When Ta₁₂Sn₃Bi (space group Pmmm, No. 47) is calculated with r2SCAN, the average volume of tantalum atoms by Bader partitioning is 17.7 Å3, the average volume of tin atoms by Bader partitioning is 21.1 Å3 and the average volume of bismuth atoms by Bader partitioning is 23.1 Å3. We ran r2SCAN on PtCu4Au (space group Pmmm) and found that its average volume of platinum atoms by Bader partitioning is 17.4 Å3, its average volume of copper atoms by Bader partitioning is 11.0 Å3 and its average volume of gold atoms by Bader partitioning is 17.9 Å3. We ran r2SCAN on MgZnO2 (space group R-3m) and found that its average volume of magnesium atoms by Bader partitioning is 4.5 Å3, its average volume of zinc atoms by Bader partitioning is 8.5 Å3 and its average volume of oxygen atoms by Bader partitioning is 12.5 Å3. When BaAg₃ (space group Pnma, No. 62) is calculated with r2SCAN, the average volume of barium atoms by Bader partitioning is 28.0 Å3 and the average volume of silver atoms by Bader partitioning is 24.6 Å3.